Within r²SCAN, the (1 1 0) surface of V₃S (P4₂/nbc) (terminated by V over 2 V) is found to have a γ_surf of 1.72 J/m2.

The point defect Sr_Rb in RbHfF₅ (Cmce) (optimal growth conditions for forming the defect) was studied in r²SCAN with HSE06 band edges (remark: further charges may be stable), where its formation energy in the +1 charge state with the Fermi level at the valence band maximum equals -5.99 eV and its formation energy in the 0 charge state with the Fermi level at the valence band maximum equals 1.32 eV.

The Hf_Si–Naᵢ center in quartz (SiO₂) (P3₂21) was studied in HSE, where its binding energy E_b (Fermi energy at the valence band edge, positive means attraction) equals 0.21 eV, its binding energy E_b (Fermi energy at mid-gap, positive means attraction) equals 0.21 eV and its binding energy E_b (neutral defects, positive means attraction) equals 0.77 eV.

Within r²SCAN, the (211) surface of SmCrB4 (Pbam) (ending in 2 B over SmCrB2) is found to have a work function φ of 3.84 eV.

The (103) surface of Y2Si2O7 (P21/m) (ending in Si (out of SiO2) over half a plane of Y2O3, 2 O (out of SiO2) and SiO2, from the bulk band edges) was studied in HSE, where its IP equals 6.85 eV.

The (1 1 1) surface of Mn₇Pd₉ (I4/mmm) (terminated by Mn₇Pd₉ over Mn₇Pd₉) was studied in r²SCAN, where its γ_surf equals 1.62 J/m2.

Within r²SCAN with HSE06 band edges, the point defect N_Se in zincblende BeSe (F4̄3m) is found to have a transition level ε(0/-) measured from the VBM of 0.20 eV and a transition level ε(0/-) measured down from the CBM of 3.29 eV.

Se vacancy in HgBeSe2 (Pna21) (site 4a at 0.11 0.15 0.6) was studied in DD-RSH-CAM (remark: further charges may be stable), where its transition level ε(2+/0) measured from the VBM equals 1.16 eV, its transition level ε(2+/0) measured down from the CBM equals 1.08 eV, its transition level ε(0/2-) measured from the VBM equals 2.04 eV and its transition level ε(0/2-) measured down from the CBM equals 0.20 eV.

Re₂N (P6₃/mmc) was studied in r²SCAN, where its Re–N nearest-neighbor distance equals 2.17 angstrom.

Within r²SCAN+rVV10 with HSE06 band edges, the point defect Mgᵢ in SrMg₂As₂ (P3̄m1) (remark: further charges may be stable) is found to have a transition level ε(2+/+) measured from the VBM of 1.39 eV, a transition level ε(2+/+) measured down from the CBM of 0.56 eV, a transition level ε(+/0) measured from the VBM of 1.67 eV and a transition level ε(+/0) measured down from the CBM of 0.28 eV.

Ti vacancy in Mg3ZrTi2N6 (C2/m) (in the growth that favours it most) was studied in r²SCAN with HSE06 band edges (remark: further charges may be stable; By its imaginary polar vibration the perfect crystal would distort at 0 K, and these numbers are for the undistorted form), where its formation energy in the +2 charge state with the Fermi level at the valence band maximum equals 4.79 eV, its formation energy in the +1 charge state with the Fermi level at the valence band maximum equals 5.93 eV and its formation energy in the -4 charge state with the Fermi level at the valence band maximum equals 8.71 eV.

Within r²SCAN+U, a random solid solution of Mn₀.₂₅V₀.₇₅O₂ (Pmma) is found to have an average V–O bond length of 1.93 angstrom and an average Mn–O bond length of 1.90 angstrom.

Within r²SCAN, the C_B–Mg_B center in h-BN (remark: C_B–Mg_B(-2) has rearranged away from the named sites) is found to have a transition level ε(0/2-) measured from the VBM of 4.33 eV.

The point defect Vac_F in NaY(PO₄)F (C2/m) (optimal growth conditions for forming the defect) was studied in r²SCAN with HSE06 band edges (remark: further charges may be stable), where its formation energy in the +1 charge state with the Fermi level at the valence band maximum equals -3.53 eV, its formation energy in the 0 charge state with the Fermi level at the valence band maximum equals 2.03 eV and its formation energy in the -1 charge state with the Fermi level at the valence band maximum equals 8.62 eV.

Within r²SCAN with HSE06 band edges, the point defect Vac_O in Ge₂ON₂ (Cmc2₁) is found to have a PL band width W(300 K) for electron capture by the +2 state of 0.82 eV.

Within r²SCAN, the (101) surface of La2NbO5 (I4/m) (ending in O over La, from the bulk band edges) is found to have an electron affinity χ of 3.07 eV.